DFT results

1. WMoIr2Co4 (space group Amm2): PET-OMat-S (machine-learned potential) ΔE<sub>f</sub> -0.17 eV per atom
2. LuAl<sub>3</sub>O<sub>6</sub> (space group R3, no. 146), under biaxial strain of +1.5% in the (11-20) plane: SevenNet-l3i5 (machine-learned potential) strain-induced change in total energy 4.402 meV/atom, ⟨σ<sub>∥</sub>⟩ (tension positive) 4.718 GPa
3. Ti<sub>3</sub>MoN<sub>2</sub> (space group Imm2, no. 44), +1.5% strain applied along the [010] axis: DFT-PBEsol volume 12.3 Å³/atom
4. CrNbSe4 (space group Cmmm): DFT-PBEsol DOS within ~0.2 eV of E<sub>F</sub> 0.534 states/eV per atom, spin polarization around the Fermi energy 28.95 %